Computed values

PW91 predicts that beta-trisilicon tetranitride (started as P63) has an energy difference ΔE with respect to the P63/m phase of 0.10 meV atom⁻¹.